formula & space group & theory & result \\
\hline
BiGa2Y & P4/mmm & r2SCAN & average QTAIM charge of Y 1.57 e; average QTAIM charge of Ga -0.45 e; average QTAIM charge of Bi -0.66 e \\
BaTlInAs2 & C2/m & r²SCAN+rVV10 & band center ε_5s − E_VBM of occupied In states -6.24 eV; In 5p orbital occupancy per atom 1.7; As 4s orbital occupancy per atom 1.6; band center ε_4s − E_VBM of occupied As states -10.37 eV; As 4p orbital occupancy per atom 4.0; band center ε_4p − E_VBM of occupied As states -2.36 eV \\